Simulation summary

Experimentally, the interface of GaSb with AlSb has a conduction band offset of 0.51 eV (in size, (100) face, AlSb on GaSb(100), photoemission) and a valence band offset of 0.4 eV (GaSb's edge is the higher, superlattice). According to HSE06 + SOC, GaSb/AlSb, pseudomorphic on GaSb(001) has an Ec(second layer) - Ec(first layer) of 0.417 eV, an Ev(first layer) - Ev(second layer) of 0.450 eV, a computed band gap Eg of the first layer of 0.589 eV and a computed band gap Eg of the second layer of 1.46 eV.
At the HSE06 + SOC level, In0.6875Ga0.3125As/In0.4375Al0.5625As, pseudomorphic on In0.25Ga0.75As(001) shows an Ec(second layer) - Ec(first layer) of 0.736 eV, an Ev(first layer) - Ev(second layer) of 0.390 eV, a computed band gap Eg of the first layer of 0.505 eV and a computed band gap Eg of the second layer of 1.63 eV.
At the a dielectric-dependent hybrid + SOC level, CaSnO3/Ba0.5Pb0.5HfO3, pseudomorphic on SrSnO3(001) (remark: this method failed a lab check: barrier for electrons) shows an Ec(second layer) - Ec(first layer) of 0.608 eV.
According to HSE06 + SOC, Si0.96875Ge0.03125/Si0.75Ge0.25, pseudomorphic on Si0.75Ge0.25(001) has an Ec(second layer) - Ec(first layer) of 0.181 eV, an Ev(first layer) - Ev(second layer) of -0.131 eV, a computed band gap Eg of the first layer of 0.970 eV and a computed band gap Eg of the second layer of 1.02 eV.
At the HSE06 + SOC level, ZnSe/AlP, pseudomorphic on GaAs0.75P0.25(110) (remark: this method failed a lab check: barrier for electrons) shows an Ec(second layer) - Ec(first layer) of -0.183 eV.
At the HSE06 + SOC level, In0.5Ga0.5As0.0625Sb0.9375/In0.125Al0.875Sb on In0.125Al0.875Sb(001) shows an Ec(second layer) - Ec(first layer) of 0.819 eV, an Ev(first layer) - Ev(second layer) of 0.430 eV, a computed band gap Eg of the first layer of 0.239 eV and a computed band gap Eg of the second layer of 1.49 eV.
At the a dielectric-dependent hybrid + SOC level, β-Al0.25In0.25Ga1.5O3/β-Al1.25In0.25Ga0.5O3, pseudomorphic on β-Al0.25In0.25Ga1.5O3(001) shows an Ec(second layer) - Ec(first layer) of 0.620 eV, a computed band gap Eg of the first layer of 4.93 eV and a computed band gap Eg of the second layer of 5.82 eV.
According to HSE06 + SOC, CdTe/MgTe, pseudomorphic on CdTe(001) has an Ec(second layer) - Ec(first layer) of 1.01 eV, an Ev(first layer) - Ev(second layer) of 0.661 eV, a computed band gap Eg of the first layer of 1.27 eV and a computed band gap Eg of the second layer of 2.93 eV.
At the HSE06 + SOC level, Si0.0625Ge0.9375/Si0.4375Ge0.5625, pseudomorphic on Si0.25Ge0.75(001) shows an Ec(second layer) - Ec(first layer) of -0.239 eV, an Ev(first layer) - Ev(second layer) of 0.315 eV, a computed band gap Eg of the first layer of 0.778 eV and a computed band gap Eg of the second layer of 0.855 eV.
At the HSE06 + SOC level, In0.375Ga0.625As0.4375Sb0.5625/In0.1875Al0.8125As0.1875Sb0.8125, pseudomorphic on InAs(001) shows an Ec(second layer) - Ec(first layer) of 0.901 eV, an Ev(first layer) - Ev(second layer) of 0.200 eV, a computed band gap Eg of the first layer of 0.323 eV and a computed band gap Eg of the second layer of 1.42 eV.
At the HSE06 + SOC level, In0.5625Ga0.4375As/In0.25Ga0.75As, pseudomorphic on In0.25Ga0.75As(001) shows an Ec(second layer) - Ec(first layer) of 0.129 eV, an Ev(first layer) - Ev(second layer) of 0.105 eV, a computed band gap Eg of the first layer of 0.648 eV and a computed band gap Eg of the second layer of 0.883 eV.
At the HSE06 + SOC level, In0.125Ga0.875As0.8125P0.1875/GaAs on GaAs(001) shows an Ec(second layer) - Ec(first layer) of 0.0415 eV, an Ev(first layer) - Ev(second layer) of -0.0392 eV, a computed band gap Eg of the first layer of 1.30 eV and a computed band gap Eg of the second layer of 1.30 eV.
According to HSE06 + SOC, In0.4375Ga0.5625As/In0.375Al0.625As0.5Sb0.5, pseudomorphic on In0.5Al0.5As(001) has an Ec(second layer) - Ec(first layer) of 0.926 eV, an Ev(first layer) - Ev(second layer) of -0.308 eV, a computed band gap Eg of the first layer of 0.645 eV and a computed band gap Eg of the second layer of 1.26 eV.
According to HSE06 + SOC, In0.625Al0.0625Ga0.3125As/In0.125Al0.4375Ga0.4375As on InP(001) has an Ec(second layer) - Ec(first layer) of 0.574 eV, an Ev(first layer) - Ev(second layer) of 0.0945 eV, a computed band gap Eg of the first layer of 0.630 eV and a computed band gap Eg of the second layer of 1.30 eV.
According to HSE06 + SOC, ZnSe/Zn0.3125Cd0.6875S, pseudomorphic on Zn0.875Cd0.125Se(001) has an Ec(second layer) - Ec(first layer) of -0.535 eV, an Ev(first layer) - Ev(second layer) of 0.648 eV, a computed band gap Eg of the first layer of 2.25 eV and a computed band gap Eg of the second layer of 2.36 eV.
At the HSE06 + SOC level, In0.5Ga0.5As0.9375Sb0.0625/GaAs0.0625Sb0.9375, pseudomorphic on InP(001) shows an Ec(second layer) - Ec(first layer) of 0.822 eV, an Ev(first layer) - Ev(second layer) of -0.697 eV, a computed band gap Eg of the first layer of 0.562 eV and a computed band gap Eg of the second layer of 0.688 eV.
At the HSE06 + SOC level, In0.375Al0.625As/In0.1875Ga0.8125Sb on In0.75Al0.25As(110) shows an Ec(second layer) - Ec(first layer) of 0.207 eV, an Ev(first layer) - Ev(second layer) of -1.07 eV, a computed band gap Eg of the first layer of 1.25 eV and a computed band gap Eg of the second layer of 0.382 eV.
At the HSE06 + SOC level, In0.3125Ga0.6875As0.8125Sb0.1875/Al0.5625Ga0.4375As0.375Sb0.625, pseudomorphic on InP(001) shows an Ec(second layer) - Ec(first layer) of 0.941 eV, an Ev(first layer) - Ev(second layer) of -0.0848 eV, a computed band gap Eg of the first layer of 0.513 eV and a computed band gap Eg of the second layer of 1.37 eV.
At the HSE06 + SOC level, In0.8125Ga0.1875As/In0.875Al0.125As, pseudomorphic on In0.875Al0.125As(001) shows an Ec(second layer) - Ec(first layer) of 0.136 eV, an Ev(first layer) - Ev(second layer) of 0.0798 eV, a computed band gap Eg of the first layer of 0.351 eV and a computed band gap Eg of the second layer of 0.567 eV.
At the HSE06 + SOC level, InP/Zn0.1875Mg0.8125Se, pseudomorphic on InP(110) (remark: this method failed a lab check: barrier for electrons) shows an Ec(second layer) - Ec(first layer) of 0.627 eV.